First-principles data

compound  space group  system  theory  remark  result  measured
ordered MgS0.5Se0.5(110)  No. 122  6.1 Å thick  r2SCAN meta-GGA  -  electron affinity 2.8 eV  -
TaVSi  Pnma  Al substituting for Si, 1 in 8  TASK  -  density of states within about 0.4 eV of the Fermi level 0.358 states/eV per atom  -
Fe3Al2Si3  No. 2  -  HSE06 hybrid DFT  -  formation energy -0.1 eV/atom  -
Sr2Ag4BiSb3  No. 21  arsenic at the antimony position (4-fold site), site fraction 1/9  r2SCAN meta-GGA  doubtful  density of states within about 0.4 eV of the Fermi level 0.236 states/eV per atom  -
Ti4Al5  I4/mmm  -  r2SCAN meta-GGA  -  lattice constant a 8.680 Å; lattice constant c 3.834 Å; density 3.753 g/cm³; mean distance to the nearest neighbour 2.756 Å; shortest distance between two atoms 2.750 Å  -
RhPdNiAl(110)  No. 216  8.4 Å thick  DFT-LDA  -  density of states within about 0.2 eV of the Fermi level 1.216 states/eV per atom; spin polarisation near the Fermi level -46.20 %; largest spin moment on one atom 0.539 μB  -
MoNiCu(11-20)  No. 187  4.1 Å thick  SevenNet-0 (machine-learned potential)  -  surface energy 1.7 J/m2  -
CdHgSSe  Cm  -  HSE06 hybrid DFT  -  theoretical widest gap near the Fermi level 0.766 eV; theoretical gap between filled and empty levels 0.766 eV  -
TaPt2Pd  No. 59  hafnium at the tantalum position, site fraction 1/8  OFR2  -  density of states within about 0.4 eV of the Fermi level 0.467 states/eV per atom  -
ordered In0.5Ga0.5P0.25Sb0.75  No. 166  neutral indium self-interstitial, 32-atom simulation cell  r2SCAN meta-GGA  -  density of states within about 0.4 eV of the Fermi level 0.392 states/eV per atom  -
Cr2Rh3Pt4  C2/m  (001) surface, 15.3 Å film  r2SCAN meta-GGA  not the ground state; doubtful  mean distance to the nearest neighbour 2.659 Å; distance between the film's outermost nuclei 14.38 Å; shortest distance between two atoms 2.604 Å  -
VW2  No. 139  manganese at the vanadium position, site fraction 1/9  r2SCAN meta-GGA  -  density of states within about 0.4 eV of the Fermi level 0.429 states/eV per atom  -
PbClBr(110)  No. 62  7.8 Å thick  BLYP  -  electron affinity 3.2 eV  -
IrPt8  No. 139  -  r2SCAN+SOC  -  density of states within about 0.2 eV of the Fermi level 1.581 states/eV per atom  -
Sn3Si3CGe5  No. 8  bismuth at the germanium position (site 1 of 5), site fraction 1/15  HSE06 hybrid DFT  -  density of states within about 0.4 eV of the Fermi level 0.112 states/eV per atom  -
zinc-blende indium phosphide  No. 216  tantalum at the indium position, site fraction 1/16  MS-B86bl  -  net spin moment of the cell 2 μB; largest spin moment on one atom 1.043 μB  -
ordered PbSnS1.5Se0.5(110)  No. 99  11.7 Å thick  HSE06 hybrid DFT  -  surface energy 0.0 J/m2  -
TaMo2Si6(100)  No. 12  11.8 Å thick  r2SCAN meta-GGA  -  work function 4.9 eV  -
BaCuCrTe3  No. 11  neutral missing barium atom, 24-atom supercell, elemental reference states  HSE06 hybrid DFT  doubtful: it includes the strain energy of another functional's geometry  formation energy 4.5 eV  -
CrFe2Al  No. 123  -  r2SCAN meta-GGA  -  lattice constant a 2.797 Å; lattice constant c 5.694 Å  -
ordered Cs0.5Rb1.5CaH4  No. 38  -  DFT (PBEsol)  -  volume 21 Å³/atom  -
BaMg2AgSi  No. 107  -  r2SCAN+SOC  -  formation energy -0.3 eV/atom  -
Sr4Bi2Sb  No. 122  gallium at the antimony position, site fraction 1/4  HSE06 hybrid DFT  -  substitution energy 0.9 eV  -
HgSnSe(11-20)  No. 156  8.3 Å thick  HSE06 hybrid DFT  -  surface energy 0.1 J/m2  -
CaAu2Si2(100)  No. 139  8.6 Å thick  TM  -  work function 4.2 eV  -
ZrV9Mo2Si4  No. 1  distant pair  DFT-LDA  -  density of states within about 0.4 eV of the Fermi level 1.096 states/eV per atom  -
MgCu2SiS4(100)  No. 121  5.4 Å thick  r2SCAN meta-GGA  -  mean distance to the nearest neighbour 2.165 Å; distance between the film's outermost nuclei 5.297 Å; shortest distance between two atoms 2.060 Å  -
Hf3SnSe8  No. 10  -  SCAN+rVV10  doubtful: the gap is so narrow that the bands may be crossed or inverted  theoretical smallest direct gap 0.279 eV  -
manganese  No. 217  -  OFR2  doubtful  density of states within about 0.4 eV of the Fermi level 1.109 states/eV per atom; spin polarisation near the Fermi level 7.61 %; largest spin moment on one atom 3.008 μB  ordered moment 0.5 μB (α, for Mn, neutron diffraction)
Co3Sn7  No. 229  cadmium at the tin position (7-fold site), site fraction 1/28  DFT-LDA  doubtful: it includes the strain energy of another functional's geometry  substitution energy 0.0 eV  -
gallium(II) sulfide  No. 12  2D form, 3 layers thick  MS1  -  electron affinity 3.4 eV  -
ordered Zr2PtPdAl0.5Ga1.5  No. 44  -  PET-OMAD-S (machine-learned potential)  -  bulk modulus 131 GPa  -